{"compound": "Fe₂SeS₃", "space_group": "Pm", "system": "at 600 K", "method": "DFT (r2SCAN)", "cutoff frequency for 50% of the phonon heat transport [1/cm]": 135, "cutoff frequency for 90% of the phonon heat transport [1/cm]": 251}